DFT results

According to r2SCAN+rVV10, V_O+H near the a-Al2O3/SnO(001) interface (d_int = 2.7 Å (in SnO, from interface #1)) (remark: one site in one model; one charge is only metastable; the passivant doesn't stay bonded at the defect; includes a wider rearrangement of the stack; an unsure charge correction; its depth differs with its charge; the same calculation in HSE06 missed its lab check) has a +3/+2 CTL relative to the SnO VBM of 0.70 eV, a +3/+1 CTL relative to the SnO VBM of 0.63 eV and a +1/-1 CTL relative to the SnO VBM of 1.27 eV.